Simulation summary

Nd2Ti2O5S2 (space group I4/mmm) | r2SCAN meta-GGA | elastic stiffness C11: 254 GPa | elastic stiffness C12: 92.6 GPa | elastic stiffness C13: 96.6 GPa | elastic stiffness C33: 166 GPa | elastic stiffness C44: 45.6 GPa | elastic stiffness C66: 116 GPa
AgYBaTe<sub>3</sub> (space group C2/m) | r2SCAN+rVV10 | energy separation ΔE to the next valence band: 0.16 eV
cubic Laves phase Co<sub>2</sub>Zr | r2SCAN meta-GGA | ε<sub>2</sub>^inter(0.5 eV): 53 | ε<sub>2</sub>^inter(0.75 eV): 56 | ε<sub>2</sub>^inter(1 eV): 51 | ε<sub>2</sub>^inter(1.25 eV): 48 | ε<sub>2</sub>^inter(1.5 eV): 37 | ε<sub>2</sub>^inter(2 eV): 30
Pa<sub>2</sub>O<sub>2</sub>SeS<sub>2</sub> (space group R-3m) | r2SCAN+rVV10 | EFG V<sub>zz</sub> (Se): 7.91 ×10²¹ V/m² | EFG asymmetry (Se): 0.00 | EFG V<sub>zz</sub> (S): 3.75 ×10²¹ V/m² | EFG asymmetry (S): 0.00 | abs(C<sub>Q</sub>) for S: 6.29 MHz | highest-frequency S NQR line: 3.15 MHz